Computed values

MoPt3 (Pmmn, No. 59) by EAM (force field) → atomic volume 15.5 Å³/atom